DFT results

We ran rev-vdW-DF2 on incoming C atom adsorbed on Ru(0001) with 9.8 CO per nm² already on the surface (in-plane cell area 1.02 nm²) and found that its shortest bond from adsorbate C to surface Ru is 1.91 Å.